compound; space group; case; method; remark; result
TiGeO4; C2/m; -; HSE; -; V/N 10.8 A^3/atom
CuCNS; P6_3mc; Bi_S center, site fraction 1/8; SevenNet-l3i5 (machine-learned potential); -; substitution energy E_sub 1.58 eV
V4AuAsN2 (11-20); P-6m2; 7.5 Å thick; r2SCAN+SOC; -; electronic DOS in a window of about ±0.2 eV centered on the Fermi energy 0.695 states/eV per atom
In5NP3As (11-20); R3m; 4.1 Å thick; r²SCAN; -; γ_surf 0.46 J m⁻²
PbSnTe2 (11-20); R3m; 6.6 Å thick; HSE; -; valence band maximum below the vacuum level 4.68 eV
PbNbO3; Pm-3m; neutral O vacancy, 40-atom cell; HSE; -; electronic DOS in a window of about ±0.4 eV centered on the Fermi energy 0.190 states/eV per atom
YScSe2; P-3m1; -; r²SCAN; -; "lattice parameter along the a axis 3.878 Å; lattice constant c 6.908 Å; theoretical density 5.386 g/cm3; ⟨dNN⟩ 2.795 Å; minimum nearest-neighbour distance 2.762 Å"
Mg3Y2Cu; R-3m; neutral Y vacancy, 24-atom cell, from the pure elements; PET-OMAD-S (machine-learned potential); -; formation energy 1.54 eV
A15 V3Ir; -; Sn_Ir center, site fraction 1/8; HSE12s; -; electronic DOS in a window of about ±0.4 eV centered on the Fermi energy 0.547 states/eV per atom
CaPtH4; -; slab cut parallel to the (001) plane, around 10 Å in thickness, indices relative to the ordered structure's axes, outermost H exchanged for F; r²SCAN; -; electron affinity (EA) 3.01 eV
Ba7Al13; P-3m1; La_Ba center (site 2 of 4), site fraction 1/14; N12; -; electronic DOS in a window of about ±0.4 eV centered on the Fermi energy 0.489 states/eV per atom
MgCoO3; R-3; -; SCAN+rVV10; doubtful: it includes the strain energy of another functional's geometry; formation energy per atom -1.98 eV atom⁻¹